Q: What does r2SCAN+rVV10 give for BiMnO2F [Cc]?
A: The formation energy from the elements is -1.92 eV per atom.